Calculated properties

HSE06 (partly with r2SCAN force constants) + T-matrix and Boltzmann transport gives Ir on C's site in 4H-SiC in P63mc (4H polytype, quasi-cubic (k) C site, charge -1, Ir relaxed off the site, no free-carrier scattering, averaged over directions) (remark: the same calculation in r2SCAN missed its lab check on dopants that give free carriers; the defect's scattering is probably a little low; from a small supercell, whose images affect the defect strongly) a lattice thermal conductivity at 300 K for a defect concentration of 1 × 10¹⁷ cm⁻³ of 462 W/(m·K), a κ_lat(300 K) at a defect concentration of 1×10¹⁸ cm⁻³ of 415 W/(m·K), a lattice thermal conductivity (LTC) with 1 × 10^19 defects/cm^3 at T = 300 K of 288 W/(m·K) and a lattice heat conductivity for 1 × 10²⁰ defects per cubic centimetre at 300 K of 115 W/(m·K).